Simulation summary

compound; theory; remark; ΔE of reaction with adsorbates at infinite separation [eV]
breakdown of SiH3SiH2 already adsorbed on ruthenium (10-15) into SiH3* and SiH2*; optB88-vdW//rev-vdW-DF2; "not checked against measurements; an adsorbate has partly split"; -0.52
MoI* + H* -> Mo* + HI* on molybdenum(321); rev-vdW-DF2; this method puts whole depositions too far uphill; 2.55